DFT results

Task: estimate the rev-vdW-DF2 result for Mo(NH2)Br2 adsorbed on the Mo/N-terminated (001) surface of β-Mo2N (remark: some starts fell apart, so it may be short-lived).
Answer: nitrogen–hydrogen bond length in the adsorbate 1.02 Å

Q: What does rev-vdW-DF2 give for Ti(NH)Br3 adsorbed on the N/Ti termination of TiN(100)?
A: The nitrogen–hydrogen bond length in the adsorbate is 1.02 Å.